Simulation summary

| compound | space group | method | E_f [eV per atom] |
|---|---|---|---|
| MoO2F | P4/mmm | r²SCAN+rVV10 | -2.27 |
| YMg7 | Cmcm | DFT (PBE) | -0.05 |